{"formula": "AsCa₂CdSb(100) slab", "sg": "Cmc2₁", "case": "6.6 Å film", "xc": "WC", "electron affinity (EA) [eV]": 3.52}